| Compound | Space group | Method | Hill shear modulus [GPa] | Hill Young's modulus EH [GPa] | Second-order elastic constant C11 [GPa] | Second-order elastic constant C12 [GPa] | Second-order elastic constant C13 [GPa] | Second-order elastic constant C33 [GPa] |
|---|---|---|---|---|---|---|---|---|
| tetragonal BrFr2I4P | I4mm | PET-MAD-S 1.6 (machine-learned potential) | 5.63 | 14.48 | 16.95 | 6.72 | 9.30 | 16.54 |